Within r2SCAN+D4, the point defect V_O× in rhombohedral AgNCO (R3̄) (24-atom supercell, referenced to the pure elements) is found to have a formation energy of 0.19 eV.

LaScCu4 (P6/mmm) was studied in BEEF-vdW, where its density of electronic states g(E) within roughly 0.4 eV on either side of the Fermi level equals 0.738 states/eV per atom.